Computed values

| Formula | Space group | System | Method | Enthalpy of solution of Ge substituting for N [eV] | N-site substitutional solution enthalpy of Ge at solute saturation [eV] | Relaxation volume of Ge on the N site [Å^3] |
|---|---|---|---|---|---|---|
| HfZr5N5 | C2/m, No. 12 | dilute limit of Ge doping | r2SCAN | 1.79 | 3.93 | 17.4 |